Calculated properties

We ran HSE06 on a C(N) center in h-boron nitride and found that its charge-state transition level (+/0) referenced to the VBM is 0.07 eV, its donor ionization energy (+/0) is 5.48 eV, its acceptor ionization energy (0/-) is 2.43 eV and its charge-state transition level (0/-) under the CBM is 3.12 eV. We ran HSE06 on Ta on Hf's site next to Y on Hf's site in HfZrO4 (Pc) (an ordered alloy) (remark: some electrons of Ta_Hf–Y_Hf(-4) may be the host's own) and found that its charge-state transition level (-/4-) referenced to the VBM is 5.23 eV and its charge-state transition level (-/4-) under the CBM is 0.35 eV. We ran HSE06 on C on O's site next to In on Ga's site in beta-Ga2O3 (C2/m) and found that its acceptor ionization energy (0/-) is 3.74 eV, its charge-state transition level (0/-) under the CBM is 0.44 eV, its charge-state transition level (-/2-) referenced to the VBM is 3.77 eV and its charge-state transition level (-/2-) under the CBM is 0.41 eV. When a Fe(Zn) center in Sr2ZnS3 (Pnma, #62) is calculated with r²SCAN with HSE06 band edges, the charge-state transition level (+/0) referenced to the VBM is 1.46 eV, the donor ionization energy (+/0) is 1.92 eV, the acceptor ionization energy (0/-) is 2.77 eV and the charge-state transition level (0/-) under the CBM is 0.60 eV. When a V(Ge) center in chalcopyrite BeGeP2 is calculated with r²SCAN with HSE06 band edges (remark: further charges may be stable), the charge-state transition level (2+/+) referenced to the VBM is 0.05 eV, the charge-state transition level (2+/+) under the CBM is 1.56 eV, the charge-state transition level (+/0) referenced to the VBM is 0.40 eV and the donor ionization energy (+/0) is 1.21 eV. When an O(i) center in Ca4Ta2O9 (P21/c, #14) is calculated with r²SCAN with HSE06 band edges (remark: further charges may be stable), the charge-state transition level (2+/0) referenced to the VBM is 0.94 eV, the charge-state transition level (2+/0) under the CBM is 4.64 eV, the charge-state transition level (0/2-) referenced to the VBM is 2.90 eV and the charge-state transition level (0/2-) under the CBM is 2.68 eV. We ran HSE06 on an Al(Si) center in calcio-olivine (calcium orthosilicate) (remark: further charges may be stable) and found that its charge-state transition level (+/0) referenced to the VBM is 0.63 eV, its donor ionization energy (+/0) is 5.32 eV, its acceptor ionization energy (0/-) is 1.15 eV and its charge-state transition level (0/-) under the CBM is 4.80 eV. We ran HSE06 on a Te(Sb) center in Sb8Se3S9 (P-1, #2) (on the 2i (0.05, 0.47, 0.35) site) and found that its charge-state transition level (+/-) referenced to the VBM is 0.99 eV and its charge-state transition level (+/-) under the CBM is 0.69 eV.